Compound & Symmetry & System & Theory & Remark & Result \\
\hline
ordered AlAs$_{0.25}$P$_{0.75}$ & P$\bar{4}$3m & - & PET-OMAD-S (machine-learned potential) & - & volume 21.0 Å³/atom \\
TaW2 & I4/mmm & on the lattice of TaNi2 & GGA-PBE & without LO-TO splitting & maximum zone-center phonon frequency (no LO-TO splitting) 287 1/cm \\